Simulation summary

Task: estimate the binary-encounter-Bethe (BEB) theory on Hartree-Fock orbitals with an ωB97M-V threshold result for gaseous MoOI2 (name: diiodooxomolybdenum) (remark: not checked against measurements; its ionization threshold is unsure; Hartree-Fock's electronic state may differ from DFT's).
Answer: electron-impact ionization rate coefficient (Maxwellian electrons, kT = 2 eV) 6e-16 m³/s, electron-impact ionization rate coefficient (Maxwellian electrons, kT = 3 eV) 4.6e-15 m³/s, electron-impact ionization rate coefficient (Maxwellian electrons, kT = 5 eV) 2.7e-14 m³/s and electron-impact ionization rate coefficient (Maxwellian electrons, kT = 10 eV) 1.2e-13 m³/s

Q: What does binary-encounter-Bethe (BEB) theory on Hartree-Fock orbitals with an ωB97M-V threshold give for gaseous Al(tBu)Cl2 (name: (tert-butyl)dichloroaluminium) (remark: not checked against measurements)?
A: The electron-impact ionization rate coefficient (Maxwellian electrons, kT = 2 eV) is 3.2e-16 m³/s, the electron-impact ionization rate coefficient (Maxwellian electrons, kT = 3 eV) is 3e-15 m³/s, the electron-impact ionization rate coefficient (Maxwellian electrons, kT = 5 eV) is 2.2e-14 m³/s and the electron-impact ionization rate coefficient (Maxwellian electrons, kT = 10 eV) is 1.3e-13 m³/s.